Computed values

[HSE06 hybrid DFT] wurtzite AlN, defect pair of a substitutional germanium impurity at the aluminum site and a substitutional silicon impurity at the aluminum site, charge -1, spin 1/2, about Cs symmetry, nucleus: Al with 4 N at 1.87 to 1.92 Å, 2.86 Å from the atom with the most spin, mean of 2 alike (remark: this charge is never the stable one; the isotropic part lacks core polarization): a_iso(²⁷Al) = -6.64 MHz, ²⁷Al anisotropic hyperfine constant b (A∥ = a + 2b) = 3.17 MHz